tetragonal LiBGeO4(100) slab (space group I-4), t_film = 9.0 Å; DFT-HSE06; calculated band gap Eg: 5.21 eV
In5GaTe3Se3, 2D slab; HSE06@PBE; calculated band gap Eg: 2.06 eV